[r2SCAN-D4/SMD//B3LYP-D4] silicon nitride wet-etch step in which water, aided by H3PO4, cleaves the Si-N bond of the model cluster Si(NHSiH3)3-NH2 in aqueous solution, 3 additional explicit water molecules, 1 M etchant, associative mechanism (remark: this method missed its lab check): Gibbs free energy of the third intermediate (adduct) relative to the separated reactants at 25 °C = -4.8 kJ mol⁻¹, Gibbs energy ΔG of the 2-fold H-transfer transition state TS4 referenced to the separate reactants at 25 °C = -5.8 kJ mol⁻¹, G_rel of the 4th intermediate (adduct, 25 °C, separated reactants as reference) = -4.3 kJ mol⁻¹, Gibbs free energy of the fifth transition state (Si–O bond cleavage) relative to the separated reactants at 25 °C = 23.5 kJ mol⁻¹, Gibbs free energy of the fifth intermediate (adduct) relative to the separated reactants at 25 °C = -21.0 kJ mol⁻¹, Gibbs energy of the sixth activated complex (Si-N cleavage) minus the summed Gibbs energies of the isolated reactants at 25 °C = -4.2 kJ mol⁻¹
[HSE06 on r2SCAN geometries] a-In–Ga–Zn–O with cation ratio In:Ga:Zn = 1:1:2, O vacancy (charge +1; the missing O was bonded to 1 In and 2 Zn; nearest metals Zn at 2.0 Å, Zn at 2.3 Å, In at 2.3 Å, Ga at 3.3 Å and Ga at 3.5 Å) (remark: not checked against measurements; a learned potential made the glass; it may ionize in a larger cell; this form is never the stable one in HSE06): standard deviation of the full EPR spectrum due to In, Ga and H hyperfine splittings = 268.3 mT, standard deviation of the full EPR spectrum due to In, Ga and H hyperfine splittings excluding the largest-contributing nucleus = 29.6 mT, spin PR (fraction of the ~160-atom supercell) = 0.068
[DFT-r2SCAN] Si3Ge (P-4m2) doped with tellurium to 2.5×10²⁰ cm⁻³ (2.08% of the germanium sites), ordered alloy, neutral dopants in a periodic supercell, undoped r2SCAN lattice parameters, without SOC (remark: not checked against measurements; the sampled k-points may miss some valleys): Fermi level relative to the conduction band minimum of the undoped host at the same electron concentration with a jellium background = 0.335 eV
[transition-state theory on r2SCAN+rVV10] Si(111), with one H on each top Si atom, etch step (*Si)GeH(OH)2 + H2O(g) → *SiH + GeH(OH)3(g) (H2O breaking the last Ge-Si back bond), 1.15 nm² cell (remark: this method missed its lab check on barriers): log10 of the rate per vacant site in s⁻¹ for barrier crossing from the gas phase, 1 Torr and 25 °C = -21.0, log10 of the rate per vacant site in s⁻¹ for barrier crossing from the gas phase, 1 Torr and 250 °C = -11.2, log10 of the rate per vacant site in s⁻¹ for barrier crossing from the gas phase, 1 Torr and 600 °C = -5.9, base-10 logarithm of the forward rate constant in s⁻¹ at 25 °C, with the adsorbed state as the initial state = -16.6, base-10 logarithm of the forward rate constant in s⁻¹ at 250 °C, with the adsorbed state as the initial state = -4.2, base-10 logarithm of the forward rate constant in s⁻¹ at 600 °C, with the adsorbed state as the initial state = 2.3
[CCSD(T)-corrected RPA+rSE//r2SCAN+rVV10] SiCl4 on the (0001) face of β-Si3N4 carrying 6.0 Si–H and 6.0 NH per square nanometre, 0.67 intact molecules per nm² (remark: not checked against measurements): adsorption energy, negative when adsorption is favourable = -0.36 eV
[a collision-limit estimate on ωB97M(2)//PBE0-D3(BJ)] the gas-phase reaction Si(NMe2)3(OtBu) → Si(NMe2)3 + OtBu (remark: not checked against measurements): maximum possible log10 k∞ at 200 °C, k∞ in s⁻¹ = -35.4, maximum possible log10 k∞ at 300 °C, k∞ in s⁻¹ = -25.6, maximum possible log10 k∞ at 400 °C, k∞ in s⁻¹ = -18.6
[optB88-vdW//r2SCAN+rVV10] clean Ru(0001), reaction Ru(EtCp)(NC4H4) → Ru(EtCp)* + NC4H4* (Ru(EtCp)(NC4H4) = (ethylcyclopentadienyl)(pyrrolyl)ruthenium) at a full inhibitor layer of bis(dimethylamino)dimethylsilane (bound by SiMe2(NMe2)2 → SiC6H17N2* + ½ H2; 1.9 per nm²), 1.57 nm² supercell (remark: not checked against measurements; the inhibitors move aside, over an unknown barrier; the top may be a constrained point on the way into the layer): transition-state level, with the zero of energy at the separated reactants = 0.74 eV, shift of the transition-state energy by the inhibitor, inhibited less uninhibited surface, each at its best site = 3.89 eV
[PBEsol ΔSCF on HSE06 geometries] orthorhombic-phase (100) Hf0.5Zr0.5O2 on top of a-Al2O3, mean line of the regular O atoms inside the amorphous Al2O3 in a stack (remark: one small model of the interface; the alloy is an ordered stand-in; includes this model's interface dipole): O 1s core-level shift relative to the mean binding energy inside orthorhombic Hf0.5Zr0.5O2 = 0.88 eV